Simulation summary

1. Ga–N bond cleavage in Ga(OH)2(H2O)-NHGa(OH)2(H2O) (a cluster model of GaN) by HF in aqueous solution, with 3 extra explicit water molecules and 1 M etchant, route where the new group first attaches to the metal: ωB97M-V/C-PCM//B3LYP-D4 (remark: this method missed its lab check; the metal has fewer neighbors than in many solids, so may react far more easily than its film; the metal may hold too few waters; ωB97M-V's barriers on metals are below measured ones; forms with a further bridge, which can be much lower, were left out) maximum Gibbs energy rise from the reactants or any minimum to a later transition state at 25 °C 36.1 kJ/mol, log10(k_Eyring/s⁻¹) per bond at 25 °C with 1 mol/L etchant 6.5
2. Si–O bond cleavage by aqueous OH⁻ in the low-k organosilicate cluster model Si(CH3)2F-OSiH3, extra explicit waters: 3, etchant: 1 M, mechanism: associative: r2SCAN-D4/SMD//B3LYP-D4 (remark: this method missed its lab check) maximum Gibbs energy rise from the reactants or any minimum to a later transition state at 25 °C 46.5 kJ/mol, log10(k_Eyring/s⁻¹) per bond at 25 °C with 1 mol/L etchant 4.6
3. the aqueous cleavage of the Si-C bond of Si(OH)3-CH2SiH3 (a cluster model of SiC or SiCO) by acid hydrolysis with H3O⁺, 2 further explicit waters, etchant at 1 mol/L, dissociative path: DLPNO-CCSD(T)/CBS//B3LYP-D4 plus ωB97M-V/SMD solvation (remark: this method missed its lab check; probably too high, as the hydronium must stay beside the bond) maximum Gibbs energy rise from the reactants or any minimum to a later transition state at 25 °C 155.7 kJ/mol, log10(k_Eyring/s⁻¹) per bond at 25 °C with 1 mol/L etchant -14.5
4. wet-chemical Si-H bond oxidation by aqueous PAA (peracetic acid) in a Si(SiH3)3-H cluster representing silicon, oxidation in a single elementary step, 1 molar etchant, 3 more waters included explicitly: LC-ωPBE-D3(BJ)/SMD//B3LYP-D4 (remark: this method missed its lab check; B3LYP-D4 and ωB97M-V disagree, so the saddle may be misplaced) maximum Gibbs energy rise from the reactants or any minimum to a later transition state at 25 °C 165.2 kJ/mol, log10(k_Eyring/s⁻¹) per bond at 25 °C with 1 mol/L etchant -16.2
5. the aqueous cleavage of the Si-Ge bond of SiH(GeH3)(OH)-GeH3 (a cluster model of SiGe) by F⁻, 3 further explicit waters, etchant at 1 mol/L, associative path: ωB97M-V/C-PCM//B3LYP-D4 (remark: this method missed its lab check; ωB97M-V's barriers for Ge and SiGe are far above those from measured etch rates) maximum Gibbs energy rise from the reactants or any minimum to a later transition state at 25 °C 32.2 kJ/mol, log10(k_Eyring/s⁻¹) per bond at 25 °C with 1 mol/L etchant 7.1
6. the aqueous cleavage of the Si-Ge bond of SiH2(GeH3)-GeH3 (a cluster model of SiGe) by HF2⁻, 3 further explicit waters, etchant at 1 mol/L, associative path: ωB97M-V/SMD//B3LYP-D4 (remark: this method missed its lab check; rough, as its top isn't a saddle; ωB97M-V's barriers for Ge and SiGe are far above those from measured etch rates) maximum Gibbs energy rise from the reactants or any minimum to a later transition state at 25 °C 75.4 kJ/mol, log10(k_Eyring/s⁻¹) per bond at 25 °C with 1 mol/L etchant -0.4, base-10 logarithm of the second-order rate constant per bond in L/(mol·s) from the Eyring equation at 25 °C and infinite dilution -0.4
7. wet-etch step in which aqueous Cl⁻ breaks the Zr-O bond of the ZrO2 cluster model Zr(OH)3-OZr(OH)3, with 3 extra explicit water molecules and 1 M etchant, route where the new group first attaches to the metal: ωB97M-V/SMD//B3LYP-D4 (remark: this method missed its lab check; the metal has fewer neighbors than in many solids, so may react far more easily than its film; the metal may hold too few waters; ωB97M-V's barriers on metals are below measured ones; forms with a further bridge, which can be much lower, were left out) maximum Gibbs energy rise from the reactants or any minimum to a later transition state at 25 °C 54.0 kJ/mol, log10(k_Eyring/s⁻¹) per bond at 25 °C with 1 mol/L etchant 3.3
8. the aqueous oxidation of the Ge-H bond of Ge(SiH3)(OH)2-H (a cluster model of SiGe) by H2O2, 3 further explicit waters, etchant at 1 mol/L, one-step oxidation: r2SCAN-D4/SMD//B3LYP-D4 (remark: this method missed its lab check; B3LYP-D4 and ωB97M-V disagree, so the saddle may be misplaced; ωB97M-V's barriers for Ge and SiGe are far above those from measured etch rates) maximum Gibbs energy rise from the reactants or any minimum to a later transition state at 25 °C 79.3 kJ/mol, log10(k_Eyring/s⁻¹) per bond at 25 °C with 1 mol/L etchant -1.1
9. aqueous cleavage of the Si-C bond of Si(CH2SiH3)(OH)2-CH2SiH3 (a cluster model of SiC or SiCO) by water (helped by H2PO4⁻), explicit solvation by 3 extra waters, 1 molar etchant, dissociative channel: ωB97M-V/SMD//B3LYP-D4 (remark: this method missed its lab check) maximum Gibbs energy rise from the reactants or any minimum to a later transition state at 25 °C 156.8 kJ/mol, log10(k_Eyring/s⁻¹) per bond at 25 °C with 1 mol/L etchant -14.7, base-10 logarithm of the second-order rate constant per bond in L/(mol·s) from the Eyring equation at 25 °C and infinite dilution -14.7
10. Si-O bond breaking by aqueous HF/HCl etchant in the Si(CH3)3-OSiH3 cluster model of low-k carbon-doped oxide, direct reaction with 1 M pre-associated etchant without forming an adduct, 3 extra explicit solvent waters: LC-ωPBE-D3(BJ)/SMD//B3LYP-D4 (remark: this method missed its lab check) maximum Gibbs energy rise from the reactants or any minimum to a later transition state at 25 °C 84.3 kJ/mol, base-10 logarithm of the per-bond Eyring rate in s⁻¹ at 25 °C and a pre-associated etchant concentration of 1 mol L⁻¹ -2.0
11. the aqueous cleavage of the Si-Si bond of SiH(SiH3)2-SiH3 (a cluster model of silicon) by HF with H3O⁺, 3 further explicit waters, etchant at 1 mol/L, its parts already together, associative path: ωB97M-V/SMD//B3LYP-D4 (remark: this method missed its lab check) maximum Gibbs energy rise from the reactants or any minimum to a later transition state at 25 °C 145.8 kJ/mol, base-10 logarithm of the per-bond Eyring rate in s⁻¹ at 25 °C and a pre-associated etchant concentration of 1 mol L⁻¹ -12.7
12. attack of aqueous HF on Si(SiH3)F2–H (molecular model of Si) with Si–H bond rupture, extra explicit waters: 3, etchant: 1 M, mechanism: associative: PBE0-D3(BJ)/SMD//B3LYP-D4 (remark: this method missed its lab check) maximum Gibbs energy rise from the reactants or any minimum to a later transition state at 25 °C 45.9 kJ/mol, log10(k_Eyring/s⁻¹) per bond at 25 °C with 1 mol/L etchant 4.8
13. cleavage of the Si-N bond in SiH2(NH2)-NHSiH3 (a model cluster for hydrogen-rich silicon nitride or polysilazane) by aqueous HF, microsolvated by 3 additional waters, etchant at 1 mol L⁻¹, second alternative to the lowest-energy path found, associative mechanism: ωB97M-V/SMD//B3LYP-D4 (remark: this method missed its lab check; ωB97M-V's Si-N barriers are far below those from measured etch rates) maximum Gibbs energy rise from the reactants or any minimum to a later transition state at 25 °C 80.1 kJ/mol
14. the aqueous cleavage of the Si-Si bond of Si(GeH3)2(OH)-SiH3 (a cluster model of SiGe) by HF2⁻, 3 further explicit waters, etchant at 1 mol/L, associative path: ωB97M-V/C-PCM//B3LYP-D4 (remark: this method missed its lab check) maximum Gibbs energy rise from the reactants or any minimum to a later transition state at 25 °C 74.7 kJ/mol, log10(k_Eyring/s⁻¹) per bond at 25 °C with 1 mol/L etchant -0.3
15. H2F3⁻-induced splitting of Si(OH)3-OSiH3 (SiO2 model cluster) at its Si–O bond under aqueous conditions, 3 additional explicit water molecules, 1 M etchant, associative pathway, not the lowest path found: ωB97M-V/SMD//B3LYP-D4 (remark: this method missed its lab check) maximum Gibbs energy rise from the reactants or any minimum to a later transition state at 25 °C 48.8 kJ/mol
16. aqueous oxidation of the Si-Si bond of Si(OSiH3)3-SiH3 (a cluster model of silicon under its native oxide) by H2O2, with 3 more explicit water molecules and 1 mol dm⁻³ etchant, oxidation in more than one step, not the most favourable route found: ωB97M-V/SMD//B3LYP-D4 (remark: this method missed its lab check) maximum Gibbs energy rise from the reactants or any minimum to a later transition state at 25 °C 123.6 kJ/mol